Computed values

## reaction 7 [Al(CH3)2Cl]2(g) + ZrI4(g) → ZrAl3(s) + 4 Al(CH3)2I(g) + 7 Al(CH3)Cl2(g) + 13 CH3(g)
rev-vdW-DF2 results
remark: this method missed its lab check, putting depositions too far uphill
reaction energy from total electronic energies: 32.37 eV
Gibbs reaction energy at 200 °C, all gases at 1 bar each: 18.87 eV
Gibbs reaction energy at 300 °C, all gases at 1 bar each: 16.41 eV
Gibbs reaction energy at 400 °C, all gases at 1 bar each: 13.97 eV

## the reaction WBr5(g) + 5/3 Al(CH3)3(g) → W(s) + 5/3 AlBr3(g) + 5/2 C2H6(g)
rev-vdW-DF2 results
remark: this method missed its lab check, putting depositions too far uphill
reaction energy from total electronic energies: -5.64 eV
Gibbs reaction energy at 200 °C, all gases at 1 bar each: -5.88 eV
Gibbs reaction energy at 300 °C, all gases at 1 bar each: -5.96 eV
Gibbs reaction energy at 400 °C, all gases at 1 bar each: -6.03 eV

## reaction MoCp2Cl2(g) + 10/3 N2O(g) → Mo(s) + 4/3 CpH(g) + 10/3 CO(g) + 10/3 N2(g) + 2 HCl(g)
rev-vdW-DF2 results
remark: this method missed its lab check, putting depositions too far uphill
reaction energy from total electronic energies: -2.63 eV
Gibbs reaction energy at 200 °C, all gases at 1 bar each: -7.57 eV
Gibbs reaction energy at 300 °C, all gases at 1 bar each: -8.47 eV
Gibbs reaction energy at 400 °C, all gases at 1 bar each: -9.37 eV

## reaction Ru(PhEt)(chd)(g) + 16 H2O(g) → Ru(s) + C6H6(g) + 8 CO2(g) + 22 H2(g), PhEt: ethylbenzene, chd: 1,3-cyclohexadiene
rev-vdW-DF2 results
remark: this method missed its lab check, putting depositions too far uphill
reaction energy from total electronic energies: 7.38 eV
Gibbs reaction energy at 200 °C, all gases at 1 bar each: -3.93 eV
Gibbs reaction energy at 300 °C, all gases at 1 bar each: -5.47 eV
Gibbs reaction energy at 400 °C, all gases at 1 bar each: -7.06 eV

## reaction Cu(hfac)(cod)(g) + 1/2 CH3CH2OH(g) → Cu(s) + Hhfac(g) + cod(g) + 1/2 CH3CHO(g), Hhfac: hexafluoroacetylacetone (enol), cod: 1,5-cyclooctadiene, hfac: hexafluoroacetylacetonate
rev-vdW-DF2 results
remark: this method missed its lab check, putting depositions too far uphill
reaction energy from total electronic energies: 0.42 eV
Gibbs reaction energy at 200 °C, all gases at 1 bar each: -0.51 eV
Gibbs reaction energy at 300 °C, all gases at 1 bar each: -0.68 eV
Gibbs reaction energy at 400 °C, all gases at 1 bar each: -0.85 eV

## overall reaction 5 Ti[CH₃CH(CH₃)O]4(g) + 12 SiHCl₃(g) → Ti₅Si₃(s) + 9 SiCl₄(g) + 20 CH₃C(CH₃)O(g) + 16 H₂(g)
rev-vdW-DF2 results
remark: this method missed its lab check, putting depositions too far uphill
reaction energy from total electronic energies: 29.94 eV
Gibbs reaction energy at 200 °C, all gases at 1 bar each: 6.81 eV
Gibbs reaction energy at 300 °C, all gases at 1 bar each: 2.76 eV
Gibbs reaction energy at 400 °C, all gases at 1 bar each: -1.28 eV

## reaction Ir(hfac)(CO)2(g) → 5/6 IrF6(s) + 1/6 Ir(s) + 5 C(s) + 2 CO2(g) + HF(g), hfac: hexafluoroacetylacetonate
r2SCAN+rVV10//rev-vdW-DF2 results
remark: this method missed its lab check, putting depositions too far uphill
reaction energy from total electronic energies: -0.62 eV
Gibbs reaction energy at 200 °C, all gases at 1 bar each: -1.82 eV
Gibbs reaction energy at 300 °C, all gases at 1 bar each: -2.05 eV
Gibbs reaction energy at 400 °C, all gases at 1 bar each: -2.28 eV

## balanced reaction 5 Mo(C₆H₆)₂ + 6 SiH₃Cl → Mo₅Si₃ + 10 C₆H₆ + 3 SiCl₂ + 9 H₂ (solid Mo₅Si₃, all other species gaseous)
RPBE//rev-vdW-DF2 results
remark: this method missed its lab check, putting depositions too far uphill
reaction energy from total electronic energies: -8.39 eV
Gibbs reaction energy at 200 °C, all gases at 1 bar each: -15.87 eV
Gibbs reaction energy at 300 °C, all gases at 1 bar each: -17.34 eV
Gibbs reaction energy at 400 °C, all gases at 1 bar each: -18.82 eV

## reaction Ni(EtCp)2(g) + 5 CH3CH2OH(g) → Ni(s) + 5 CH3CHO(g) + 7 C2H4(g)
rev-vdW-DF2 results
remark: this method missed its lab check, putting depositions too far uphill
reaction energy from total electronic energies: 5.77 eV
Gibbs reaction energy at 200 °C, all gases at 1 bar each: 0.15 eV
Gibbs reaction energy at 300 °C, all gases at 1 bar each: -0.85 eV
Gibbs reaction energy at 400 °C, all gases at 1 bar each: -1.83 eV

## reaction 2 Co(EtCp)2(g) + SiHCl3(g) → Co2Si(s) + 11/3 cyclo[C(CHCH3)CHCHCHCH](g) + 7/6 C2H4(g) + 3 HCl(g)
rev-vdW-DF2 results
remark: this method missed its lab check, putting depositions too far uphill
reaction energy from total electronic energies: 4.91 eV
Gibbs reaction energy at 200 °C, all gases at 1 bar each: 0.82 eV
Gibbs reaction energy at 300 °C, all gases at 1 bar each: 0.07 eV
Gibbs reaction energy at 400 °C, all gases at 1 bar each: -0.69 eV

## reaction Co(acac)2(g) + 5 SiH2Cl2(g) → CoSi2(s) + 3 SiCl2(g) + 3 C2H2(g) + 4 CO(g) + 7 H2(g) + 4 HCl(g), acac: acetylacetonate
rev-vdW-DF2 results
remark: this method missed its lab check, putting depositions too far uphill
reaction energy from total electronic energies: 18.70 eV
Gibbs reaction energy at 200 °C, all gases at 1 bar each: 6.88 eV
Gibbs reaction energy at 300 °C, all gases at 1 bar each: 4.77 eV
Gibbs reaction energy at 400 °C, all gases at 1 bar each: 2.66 eV

## reaction Ti(C₆H₆)₂(g) + 4 SiH₂I₂(g) → TiSi₂(s) + 2 C₆H₆(g) + 2 SiI₄(g) + 4 H₂(g), per Ti(C₆H₆)₂ consumed
RPBE//rev-vdW-DF2 results
remark: this method missed its lab check, putting depositions too far uphill
reaction energy from total electronic energies: -1.75 eV
Gibbs reaction energy at 200 °C, all gases at 1 bar each: -3.10 eV
Gibbs reaction energy at 300 °C, all gases at 1 bar each: -3.36 eV
Gibbs reaction energy at 400 °C, all gases at 1 bar each: -3.62 eV

## the reaction 7/4 TiI4(g) + 4 Si2Cl6(g) → TiSi(s) + 3/4 TiCl4(g) + 7 SiCl3I(g)
RPBE//rev-vdW-DF2 results
remark: this method missed its lab check, putting depositions too far uphill
reaction energy from total electronic energies: 0.42 eV
Gibbs reaction energy at 200 °C, all gases at 1 bar each: -1.01 eV
Gibbs reaction energy at 300 °C, all gases at 1 bar each: -1.27 eV
Gibbs reaction energy at 400 °C, all gases at 1 bar each: -1.53 eV

## the reaction Zr(CH3O)(MeCp)2(CH3)(g) + 2 SiH4(g) → ZrSi2(s) + 2 cyclo[C(CH2)CHCHCHCH](g) + 1/2 C2H2(g) + CO(g) + 15/2 H2(g)
r2SCAN+rVV10//rev-vdW-DF2 results
remark: this method missed its lab check, putting depositions too far uphill
reaction energy from total electronic energies: 8.09 eV
Gibbs reaction energy at 200 °C, all gases at 1 bar each: 2.22 eV
Gibbs reaction energy at 300 °C, all gases at 1 bar each: 1.21 eV
Gibbs reaction energy at 400 °C, all gases at 1 bar each: 0.19 eV

## reaction Ni(EtCp)2(g) + 1/2 Si2H6(g) → NiSi(s) + 2 cyclo[C(CHCH3)CHCHCHCH](g) + 5/2 H2(g)
r2SCAN+rVV10//rev-vdW-DF2 results
remark: this method missed its lab check, putting depositions too far uphill
reaction energy from total electronic energies: 0.85 eV
Gibbs reaction energy at 200 °C, all gases at 1 bar each: -1.33 eV
Gibbs reaction energy at 300 °C, all gases at 1 bar each: -1.72 eV
Gibbs reaction energy at 400 °C, all gases at 1 bar each: -2.10 eV

## reaction ScBr₃(g) + 5/2 SiH₃Cl(g) → ScSi(s) + 3/2 SiBr₂(g) + 5/2 H₂(g) + 5/2 HCl(g)
optB88-vdW//rev-vdW-DF2 results
remark: this method missed its lab check, putting depositions too far uphill
reaction energy from total electronic energies: 4.31 eV
Gibbs reaction energy at 200 °C, all gases at 1 bar each: 2.56 eV
Gibbs reaction energy at 300 °C, all gases at 1 bar each: 2.23 eV
Gibbs reaction energy at 400 °C, all gases at 1 bar each: 1.89 eV

## reaction Co(CO)3(NO)(g) → Co(s) + 3 CO(g) + NO(g)
optB88-vdW//rev-vdW-DF2 results
remark: this method missed its lab check, putting depositions too far uphill
reaction energy from total electronic energies: 3.76 eV
Gibbs reaction energy at 200 °C, all gases at 1 bar each: 1.55 eV
Gibbs reaction energy at 300 °C, all gases at 1 bar each: 1.14 eV
Gibbs reaction energy at 400 °C, all gases at 1 bar each: 0.73 eV

## the reaction MoI4(g) + 4 SiH3Cl(g) → MoSi2(s) + 2 SiCl2(g) + 6 H2(g) + 2 I2(g)
RPBE//rev-vdW-DF2 results
remark: this method missed its lab check, putting depositions too far uphill
reaction energy from total electronic energies: 2.44 eV
Gibbs reaction energy at 200 °C, all gases at 1 bar each: -0.44 eV
Gibbs reaction energy at 300 °C, all gases at 1 bar each: -0.98 eV
Gibbs reaction energy at 400 °C, all gases at 1 bar each: -1.51 eV

## reaction Pt(acac)2(g) + 2 AlH3(N(CH3)3)(g) → Pt(s) + 2 AlH2(acac)(g) + 2 N(CH3)3(g) + H2(g), acac: acetylacetonate
RPBE//rev-vdW-DF2 results
remark: this method missed its lab check, putting depositions too far uphill
reaction energy from total electronic energies: -3.81 eV
Gibbs reaction energy at 200 °C, all gases at 1 bar each: -5.36 eV
Gibbs reaction energy at 300 °C, all gases at 1 bar each: -5.65 eV
Gibbs reaction energy at 400 °C, all gases at 1 bar each: -5.94 eV

## reaction 3 Ni(s) + Al(CH3)3(g) → Ni3Al(s) + 3/4 C(s) + 9/4 CH4(g)
rev-vdW-DF2 results
remark: this method missed its lab check, putting depositions too far uphill
reaction energy from total electronic energies: -3.02 eV
Gibbs reaction energy at 200 °C, all gases at 1 bar each: -3.35 eV
Gibbs reaction energy at 300 °C, all gases at 1 bar each: -3.42 eV
Gibbs reaction energy at 400 °C, all gases at 1 bar each: -3.49 eV

## the reaction Rh(acac)(cod)(g) + 19 H2O(g) → Rh(s) + 8 CO2(g) + 5 CO(g) + 57/2 H2(g), acac: acetylacetonate, cod: 1,5-cyclooctadiene
optB88-vdW//rev-vdW-DF2 results
remark: this method missed its lab check, putting depositions too far uphill
reaction energy from total electronic energies: 14.80 eV
Gibbs reaction energy at 200 °C, all gases at 1 bar each: -3.02 eV
Gibbs reaction energy at 300 °C, all gases at 1 bar each: -5.60 eV
Gibbs reaction energy at 400 °C, all gases at 1 bar each: -8.24 eV

## reaction 3 Al(C2H5)3(g) + 2 Ni(CO)4(g) → Ni2Al3(s) + 9 C2H4(g) + 8 CO(g) + 9/2 H2(g)
rev-vdW-DF2 results
remark: this method missed its lab check, putting depositions too far uphill
reaction energy from total electronic energies: 10.54 eV
Gibbs reaction energy at 200 °C, all gases at 1 bar each: -1.31 eV
Gibbs reaction energy at 300 °C, all gases at 1 bar each: -3.44 eV
Gibbs reaction energy at 400 °C, all gases at 1 bar each: -5.54 eV